crystal; space group; case; functional; remark; result; experiment
OF8S; Cc; -; r2SCAN+rVV10; -; "D_calc 2.56 g/cc; decomposition energy (negative if stable) 32 meV/atom; cohesive energy (E_coh) 2.68 eV atom⁻¹"; -
NbNaO3; Cmc21; -; r2SCANh, of the electrons alone, at long wavelengths; -; "n_max − n_min 0.568; optical index n 2.053"; -
VCaO2; R-3m; -; r2SCAN+U; without scattering by spins; "BTE-calculated LTC along the a axis at 300 K using r2SCAN+U 33.08 W/mK; b-axis lattice thermal conductivity κl at T = 300 K from Boltzmann transport theory at the r²SCAN+U level 33.08 W/mK; lattice thermal conductivity along the c axis at 300 K (BTE, r2SCAN+U) 26.99 W/mK; r2SCAN+U Boltzmann-transport lattice thermal conductivity κl along the highest-κ direction at 300 K 33.08 W/mK; directionally averaged isotopically pure lattice thermal conductivity κ_lat at 300 K from the Boltzmann transport equation with r²SCAN+U 31.82 W/mK"; -
monoclinic MoRb2O4; -; -; r²SCAN; -; "D_calc 3.88 g/cc; decomposition energy (negative if stable) -152 meV/atom; cohesive energy (E_coh) 4.92 eV atom⁻¹"; density 3.85 g/cm³
Cu2LuLi2Te4; P-3m1; -; r2SCAN+D4; -; formation energy per atom -0.85 eV atom⁻¹; -
β-GaS; P63/mmc; -; HSE06; -; "calculated lowest direct bandgap 2.71 eV; calculated Eg (with SOC) 2.40 eV"; smallest direct gap 3.05 eV (hexagonal), band gap 2.53 eV
TiZr2S3Cl3; Pmmn; wavelength: 633, thickness: 10; r2SCAN+rVV10; -; ΔR between polarizations at 633 nm 57 points; -
CuRhO2; P63/mmc; temperature: 300; Boltzmann equation in the hybrid HSE06; -; "Tr(κph)/3 at 300 K at the HSE06 level 118.5 W/mK; lowest directional lattice thermal conductivity at 300 K from the Boltzmann transport equation with HSE06 114.18 W/mK; lattice thermal conductivity anisotropy ratio κ_max/κ_min at 300 K (BTE, HSE06) 1.06; mean ratio of phonon linewidth to phonon frequency at 300 K from the Boltzmann equation with HSE06 force constants 0.28 %; coherence (tunnelling) conductivity normalised to total κL at 300 K (HSE06 + BTE) 0.17 %"; -
Co2WTiLiAs3; P3m1; -; r²SCAN; -; net spin moment 0.00 μB/atom; -
PdIn; Pm-3m; wavelength: 633, thickness: 10; PBEsol; -; "mean absorption cross section per unit volume of a small sphere in water at wavelengths from 400 to 700 nm 27.2 μm² per μm³; mean absorption cross section per unit volume of a small sphere in water at wavelengths from 700 to 1350 nm 5.6 μm² per μm³; mean imaginary relative permittivity ε″ due to interband transitions in the 800–2500 nm range 2.7"; -
Ga19Sb15P4; R3; -; HSE06; -; calculated band gap 1.01 eV; -
GaZnGeN3; Cc; (010) slab; r²SCAN; -; γ_surf 1.75 J m⁻²; -